Task: estimate the DFT-PBEsol result for Al_3 on ML 1T-SnS2 (lowest form found, unreacted with the surface) (remark: the same calculation in r2SCAN+rVV10 missed its lab check; rests on an intact structure that is metastable against reacting with the surface).
Answer: ΔE per atom relative to bulk metal 0.78 eV and binding energy per atom relative to free atoms (positive = bound) 3.03 eV